Simulation summary

Al8Zr3Sc (P3m1) was studied in DFT (r2SCAN), where its d_NN(Al–Al) equals 2.58 Å, its distance between the nearest zirconium and aluminum atoms equals 3.09 Å and its distance between the nearest scandium and aluminum atoms equals 3.10 Å. Within DFT (r2SCAN), Ag5Pd2Ca4 (P2/m) is found to have a d_NN(Pd–Pd) of 2.65 Å, a distance between the nearest palladium and silver atoms of 2.72 Å, a d_NN(Ag–Ag) of 2.81 Å and a distance between the nearest calcium and palladium atoms of 2.89 Å. Within r2SCAN+rVV10, C7H9Cl4Hg2NO (P-1) is found to have a distance between the nearest hydrogen and oxygen atoms of 0.97 Å, a distance between the nearest hydrogen and carbon atoms of 1.08 Å, a distance between the nearest nitrogen and carbon atoms of 1.34 Å, a distance between the nearest nitrogen and mercury atoms of 2.15 Å, a distance between the nearest hydrogen and chlorine atoms of 2.24 Å and a distance between the nearest mercury and chlorine atoms of 2.34 Å. Na2CeHfTe4 (P2/m) was studied in r2SCAN+rVV10, where its distance between the nearest hafnium and tellurium atoms equals 2.95 Å, its distance between the nearest sodium and tellurium atoms equals 3.10 Å and its distance between the nearest cerium and tellurium atoms equals 3.15 Å.